First-principles data

PBE+rVV10L run on NbP in P-6m2 finished: volume per atom = 15.9 Å³/atom
r2SCAN+rVV10 run on Sc2InN3 in I4/mmm, +0.75% biaxial strain in the (001) plane finished: volume per atom = 11.9 Å³/atom
PET-OMat-S (machine-learned potential) run on SnPb2S2Se in I4/mmm finished: volume per atom = 27.3 Å³/atom
AM05 run on antiperovskite CdCNi3 finished: volume per atom = 11.0 Å³/atom
GFN1-xTB (tight binding) run on Ti2CN in P4/mmm finished: volume per atom = 9.5 Å³/atom
DFT (PBEsol) run on ordered Hg0.5Zn0.5Se in R3m finished: volume per atom = 25.6 Å³/atom
DFT (PBEsol) run on ordered In0.25Al0.75As in P-43m finished: volume per atom = 24.1 Å³/atom
r2SCAN+D3(BJ)-ATM run on SnCu2Ag in P-6m2 finished: volume per atom = 17.5 Å³/atom